First-principles data

| Formula | System | Method | Remark | Result |
|---|---|---|---|---|
| F–P bond scission of PF* to F* + P* over the Al/Co termination of CoAl(110) | - | harmonic transition-state theory on r²SCAN+rVV10//rev-vdW-DF2 | the same calculation in rev-vdW-DF2 missed its lab check on barriers; the saddle is mainly another motion than the bond's breaking; the slab's lower magnetic state isn't used | log10 of the forward rate constant in s⁻¹ at 200 °C 8.9; log10 of the forward rate constant in s⁻¹ at 300 °C 9.5; log10 of the forward rate constant in s⁻¹ at 400 °C 9.9; log10 of the site-normalized backward rate constant in s⁻¹ at unit coverages, 300 °C 5.6 |
| the reaction P2* → 2 P* on Al-terminated γ-TiAl(110) | - | harmonic transition-state theory on RPBE//rev-vdW-DF2 | - | log10 of the forward rate constant in s⁻¹ at 200 °C 7.8; log10 of the forward rate constant in s⁻¹ at 300 °C 8.8; log10 of the forward rate constant in s⁻¹ at 400 °C 9.4; log10 of the site-normalized backward rate constant in s⁻¹ at unit coverages, 300 °C 9.6 |
| *SiBr3CH3 → *SiBr2CH3 + *Br on NbSi2(10-12) (Si-terminated) | - | harmonic transition-state theory on rev-vdW-DF2 | this method missed its lab check on barriers; the surface itself rearranges | log10 of the forward rate constant in s⁻¹ at 200 °C 8.7; log10 of the forward rate constant in s⁻¹ at 300 °C 9.4; log10 of the forward rate constant in s⁻¹ at 400 °C 9.9; log10 of the site-normalized backward rate constant in s⁻¹ at unit coverages, 300 °C -2.0; log10 of the reaction probability per gas-surface collision at 300 °C -3.7 |
| dissociation of adsorbed COH into adsorbed CO and H on Ni/Si-terminated NiSi(010) (b < a < c setting) | - | harmonic transition-state theory on RPBE//rev-vdW-DF2 | - | log10 of the forward rate constant in s⁻¹ at 200 °C 7.5; log10 of the forward rate constant in s⁻¹ at 300 °C 8.4; log10 of the forward rate constant in s⁻¹ at 400 °C 9.0; log10 of the site-normalized backward rate constant in s⁻¹ at unit coverages, 300 °C -0.5 |
| CCHO* → CCO* + H* on Ru(10-11) | - | harmonic transition-state theory on RPBE//rev-vdW-DF2 | - | log10 of the forward rate constant in s⁻¹ at 200 °C 11.8; log10 of the forward rate constant in s⁻¹ at 300 °C 12.2; log10 of the forward rate constant in s⁻¹ at 400 °C 12.6; log10 of the site-normalized backward rate constant in s⁻¹ at unit coverages, 300 °C 4.9 |
| the reaction CH3CHC(O)CHCCC* → CH2CHC(O)CHCCC* + H* on Ir(211) | - | harmonic transition-state theory on r²SCAN+rVV10//rev-vdW-DF2 | the same calculation in rev-vdW-DF2 missed its lab check on barriers | log10 of the forward rate constant in s⁻¹ at 200 °C 9.1; log10 of the forward rate constant in s⁻¹ at 300 °C 9.7; log10 of the forward rate constant in s⁻¹ at 400 °C 10.1; log10 of the site-normalized backward rate constant in s⁻¹ at unit coverages, 300 °C 3.2 |
| surface reaction Mo(NH)F(ads) → Mo(NH)(ads) + F(ads) on the Mo/N-terminated (001) plane of β-Mo2N | - | harmonic transition-state theory on rev-vdW-DF2 | this method missed its lab check on barriers | log10 of the forward rate constant in s⁻¹ at 200 °C -1.0; log10 of the forward rate constant in s⁻¹ at 300 °C 1.4; log10 of the forward rate constant in s⁻¹ at 400 °C 3.2 |
| bond scission step SiI2N(C(CH3)(NCH3))(CH3)* → SiIN(C(CH3)(NCH3))(CH3)* + I* on the Si termination of CoSi2(111) | - | harmonic transition-state theory on rev-vdW-DF2 | this method missed its lab check on barriers | log10 of the forward rate constant in s⁻¹ at 200 °C 10.3; log10 of the forward rate constant in s⁻¹ at 300 °C 10.7; log10 of the forward rate constant in s⁻¹ at 400 °C 11.0; log10 of the site-normalized backward rate constant in s⁻¹ at unit coverages, 300 °C 7.1 |
| the reaction MoH2* → MoH* + H* on Si-terminated Mo3Si(110) | - | harmonic transition-state theory on r²SCAN+rVV10//rev-vdW-DF2 | the same calculation in rev-vdW-DF2 missed its lab check on barriers | log10 of the forward rate constant in s⁻¹ at 200 °C 10.8; log10 of the forward rate constant in s⁻¹ at 300 °C 11.2; log10 of the forward rate constant in s⁻¹ at 400 °C 11.5 |
| reaction MoOCl4* + Si* → MoOCl3* + SiCl* on Si-terminated hexagonal MoSi2(10-11) | - | harmonic transition-state theory on RPBE//rev-vdW-DF2 | - | log10 of the forward rate constant in s⁻¹ at 200 °C, per site at unit coverages 6.6; log10 of the forward rate constant in s⁻¹ at 300 °C, per site at unit coverages 7.8; log10 of the forward rate constant in s⁻¹ at 400 °C, per site at unit coverages 8.7; log10 of the site-normalized backward rate constant in s⁻¹ at unit coverages, 300 °C 0.4 |
| Rh(acac)2(ad) + H(ad) → Rh(acac)(ad) + acacH(ad) on the (211) face of rhodium | Hacac: acetylacetone (enol), acac: acetylacetonate | harmonic transition-state theory on r²SCAN+rVV10//rev-vdW-DF2 | the same calculation in rev-vdW-DF2 missed its lab check on barriers; only an estimate, as no saddle converged; the slab's lower magnetic state isn't used | log10 of the forward rate constant in s⁻¹ at 200 °C, per site at unit coverages -6.4; log10 of the forward rate constant in s⁻¹ at 300 °C, per site at unit coverages -3.1; log10 of the forward rate constant in s⁻¹ at 400 °C, per site at unit coverages -0.7; log10 of the site-normalized backward rate constant in s⁻¹ at unit coverages, 300 °C -1.7 |
| surface reaction CH2C(O)CHC(C)O_ads → CH2C(O)CHCO_ads + C_ads over Co(0001) | - | harmonic transition-state theory on RPBE//rev-vdW-DF2 | - | log10 of the forward rate constant in s⁻¹ at 200 °C 4.3; log10 of the forward rate constant in s⁻¹ at 300 °C 6.0; log10 of the forward rate constant in s⁻¹ at 400 °C 7.2; log10 of the site-normalized backward rate constant in s⁻¹ at unit coverages, 300 °C 7.3 |
| Al(CH2CHCH2)(CH3)(a) → Al(CH3)(a) + CH2CHCH2(a), IrAl(110), Al/Ir termination | - | harmonic transition-state theory on optB88-vdW//rev-vdW-DF2 | the same calculation in rev-vdW-DF2 missed its lab check on barriers | log10 of the forward rate constant in s⁻¹ at 200 °C 10.1; log10 of the forward rate constant in s⁻¹ at 300 °C 10.5; log10 of the forward rate constant in s⁻¹ at 400 °C 10.9; log10 of the site-normalized backward rate constant in s⁻¹ at unit coverages, 300 °C 5.3 |
| CF3C(O)CC(O)O* → CF2C(O)CC(O)O* + F* on Cu(111) | - | harmonic transition-state theory on rev-vdW-DF2 | this method missed its lab check on barriers | log10 of the forward rate constant in s⁻¹ at 200 °C 4.4; log10 of the forward rate constant in s⁻¹ at 300 °C 6.0; log10 of the forward rate constant in s⁻¹ at 400 °C 7.0; log10 of the site-normalized backward rate constant in s⁻¹ at unit coverages, 300 °C 10.9 |
| the reaction SiH2N(CH3)2* → SiHN(CH3)2* + H* on Mo(321) | - | harmonic transition-state theory on r²SCAN+rVV10//rev-vdW-DF2 | the same calculation in rev-vdW-DF2 missed its lab check on barriers | log10 of the forward rate constant in s⁻¹ at 200 °C 12.6; log10 of the forward rate constant in s⁻¹ at 300 °C 12.7; log10 of the forward rate constant in s⁻¹ at 400 °C 12.8; log10 of the site-normalized backward rate constant in s⁻¹ at unit coverages, 300 °C 6.7 |
| reaction SiCl* + H* → HCl* + Si* on Si-terminated tetragonal WSi2(112) | - | harmonic transition-state theory on r²SCAN+rVV10//rev-vdW-DF2 | the same calculation in rev-vdW-DF2 missed its lab check on barriers | log10 of the forward rate constant in s⁻¹ at 200 °C, per site at unit coverages -5.5; log10 of the forward rate constant in s⁻¹ at 300 °C, per site at unit coverages -2.1; log10 of the forward rate constant in s⁻¹ at 400 °C, per site at unit coverages 0.2; log10 of the site-normalized backward rate constant in s⁻¹ at unit coverages, 300 °C 9.3 |
| the reaction cyclo[CH(SiI2)CHCHCHCH]* → (Cp)* + SiI2* on Si-terminated NiSi2(111) | - | harmonic transition-state theory on rev-vdW-DF2 | this method missed its lab check on barriers; a reactant or product has no intact minimum | log10 of the forward rate constant in s⁻¹ at 200 °C 0.0; log10 of the forward rate constant in s⁻¹ at 300 °C 2.3; log10 of the forward rate constant in s⁻¹ at 400 °C 4.0 |
| reaction Sc(CH3NC(CH3)NCH2)(Me-amd)2* → Sc(Me-amd)2* + CH3NC(CH3)NCH2* on Al/Sc-terminated Al3Sc(111) | Me-amd: N,N'-dimethylacetamidinate | harmonic transition-state theory on rev-vdW-DF2 | this method missed its lab check on barriers; the barrier may be too low, as DFT didn't follow the whole path | log10 of the forward rate constant in s⁻¹ at 200 °C 6.8; log10 of the forward rate constant in s⁻¹ at 300 °C 7.8; log10 of the forward rate constant in s⁻¹ at 400 °C 8.5; log10 of the site-normalized backward rate constant in s⁻¹ at unit coverages, 300 °C 4.2 |
| the reaction (CH3)3CNH2* → CH3C(CH2)(CH3)NH2* + H* on N/Ti-terminated TiN(100) | - | harmonic transition-state theory on rev-vdW-DF2 | this method missed its lab check on barriers | log10 of the forward rate constant in s⁻¹ at 200 °C -1.2; log10 of the forward rate constant in s⁻¹ at 300 °C 1.1; log10 of the forward rate constant in s⁻¹ at 400 °C 2.7; log10 of the site-normalized backward rate constant in s⁻¹ at unit coverages, 300 °C 8.3; log10 of the reaction probability per gas-surface collision at 300 °C -7.3 |
| dissociation of adsorbed CH3C(O)CHC(CH2)O into adsorbed CH3CCHC(CH2)O and O on Co/Si-terminated CoSi(100) at a preadsorbed Si coverage of 15.4 nm⁻² | 1.17 nm² of surface per periodic cell | harmonic transition-state theory on rev-vdW-DF2 | this method missed its lab check on clean surfaces' barriers; the surface itself rearranges; an adsorbed state may be short-lived; the layer rearranges into a higher form than its reference, and a lower one may exist | log10 of the forward rate constant in s⁻¹ at 200 °C 9.1; log10 of the forward rate constant in s⁻¹ at 300 °C 9.8; log10 of the forward rate constant in s⁻¹ at 400 °C 10.3 |
| CHCHCHCH* fragmentation step giving CHCHCH* + CH* on a θ-CuAl2(001) slab terminated by Al | - | harmonic transition-state theory on r²SCAN+rVV10//rev-vdW-DF2 | the same calculation in rev-vdW-DF2 missed its lab check on barriers | log10 of the forward rate constant in s⁻¹ at 200 °C 3.8; log10 of the forward rate constant in s⁻¹ at 300 °C 5.4; log10 of the forward rate constant in s⁻¹ at 400 °C 6.6; log10 of the site-normalized backward rate constant in s⁻¹ at unit coverages, 300 °C -1.4 |
| the reaction SiHCl2* → SiHCl* + Cl* on Si-terminated TiSi(210) (axes b < c < a) | - | harmonic transition-state theory on RPBE//rev-vdW-DF2 | - | log10 of the forward rate constant in s⁻¹ at 200 °C 11.3; log10 of the forward rate constant in s⁻¹ at 300 °C 11.6; log10 of the forward rate constant in s⁻¹ at 400 °C 11.8; log10 of the site-normalized backward rate constant in s⁻¹ at unit coverages, 300 °C 9.9 |
| elementary step C2H5* → C2H4* + H* at the Al/Ni-terminated (110) surface of NiAl | - | harmonic transition-state theory on RPBE//rev-vdW-DF2 | - | log10 of the forward rate constant in s⁻¹ at 200 °C 3.5; log10 of the forward rate constant in s⁻¹ at 300 °C 5.0; log10 of the forward rate constant in s⁻¹ at 400 °C 6.1; log10 of the site-normalized backward rate constant in s⁻¹ at unit coverages, 300 °C 6.8 |
| the reaction CH3C(C)CH2* → CH3C(C)CH* + H* on Ni(111) | - | harmonic transition-state theory on r²SCAN+rVV10//rev-vdW-DF2 | the same calculation in rev-vdW-DF2 missed its lab check on barriers | log10 of the forward rate constant in s⁻¹ at 200 °C 8.3; log10 of the forward rate constant in s⁻¹ at 300 °C 9.2; log10 of the forward rate constant in s⁻¹ at 400 °C 9.8; log10 of the site-normalized backward rate constant in s⁻¹ at unit coverages, 300 °C 8.3 |